CoNb₂O₆ (cobalt niobate) (space group No. 12) by LDA => maximum local spin moment 2.550 μB